The (10-10) surface of LaPdHg (P-62m) (6.7 Å film) was studied in PET-OMAD-S (machine-learned potential), where its surface energy equals 1.05 J/m².

Within r²SCAN, the (001) surface of NiTi2O5 (Cmcm) (14.8 Å film) is found to have a surface energy of 1.40 J/m².

Within r2SCAN+rVV10, a Ba2MnB2O6(010) slab (C2/m) (8.0 Å film) (remark: not the ground state; doubtful: it includes the strain energy of another functional's geometry) is found to have a surface energy of 1.12 J/m².

Within r²SCAN, the (100) surface of Al2MoO6 (P42/mnm) (6.7 Å film) is found to have a surface energy of 1.34 J/m².

Within GGA-PBEsol, a HfNb2CN2(110) slab (I4mm) (6.7 Å film) is found to have a surface energy of 1.68 J/m².

Within r2SCAN+SOC, a Ca5Pd4Ag(110) slab (P4/mmm) (9.9 Å film) (remark: doubtful: it includes the strain energy of another functional's geometry) is found to have a surface energy of 0.75 J/m².

a Ta3WC3(11-20) slab (R3m) (7.7 Å film) was studied in MACE-MPA-0 (machine-learned potential), where its surface energy equals 2.79 J/m².

Within GGA-PBEsol, a Sc2IrCo(110) slab (Fm-3m) (6.7 Å film) is found to have a surface energy of 2.02 J/m².

Within HSE, a W2TiSiC4(11-20) slab (P3m1) (6.4 Å film) (remark: doubtful: it includes the strain energy of another functional's geometry) is found to have a surface energy of 1.41 J/m².

a KFeMo2O8(10-10) slab (P-3m1) (4.9 Å film) was studied in GGA-PBEsol (remark: doubtful), where its surface energy equals 1.75 J/m².

Within r²SCAN, an Au2Sn3(10-11) slab (R-3c) (11.7 Å film) is found to have a surface energy of 0.47 J/m².

an ordered In0.2Al0.8P0.2Sb0.8(100) slab (I-4) (14.4 Å film) was studied in r²SCAN, where its surface energy equals 1.02 J/m².

a Hg2CuTi-type Mn2CoGa(110) slab (6.0 Å film) was studied in PET-OMat-S (machine-learned potential), where its surface energy equals 1.85 J/m².

Within HSEsol, a La2PdNiCu(010) slab (P21/m) (14.5 Å film) (remark: doubtful: it includes the strain energy of another functional's geometry) is found to have a surface energy of 1.19 J/m².

Within HSE12+SOC, the (100) surface of TaRhCoZn (I-4m2) (6.0 Å film) (remark: doubtful: it includes the strain energy of another functional's geometry) is found to have a surface energy of 2.73 J/m².

Within r²SCAN, a Ti2Cu3Al(10-10) slab (P63/mmc) (12.8 Å film) is found to have a surface energy of 1.97 J/m².

The (110) surface of Mg4ZrZn5 (P4/mmm) (9.1 Å film) was studied in GGA-PBEsol, where its surface energy equals 1.01 J/m².

a TiCu2Al(110) slab (Fm-3m) (8.4 Å film) was studied in EAM (force field), where its surface energy equals 1.38 J/m².

a Fe3Pt2Ni(100) slab (C2/m) (12.8 Å film) was studied in HSE12s (remark: doubtful: it includes the strain energy of another functional's geometry), where its surface energy equals 1.28 J/m².

Within GGA-PBEsol, a ZrNbGa(100) slab (P4/nmm) (7.6 Å film) is found to have a surface energy of 2.27 J/m².

Within PET-OMAD-S (machine-learned potential), a Ta3Al2(101) slab (P4/mbm) (10.8 Å film) is found to have a surface energy of 2.61 J/m².

Within BLYP, an In2AlN3(10-10) slab (P-3m1) (13.6 Å film) (remark: doubtful: it includes the strain energy of another functional's geometry) is found to have a surface energy of 1.21 J/m².

Within MACE-MPA-0 (machine-learned potential), the (010) surface of TaNbMo2 (Cmm2) (4.6 Å film) is found to have a surface energy of 2.37 J/m².

Within PET-OMat-S (machine-learned potential), the (100) surface of MoMn2B4 (Immm) (7.5 Å film) is found to have a surface energy of 2.96 J/m².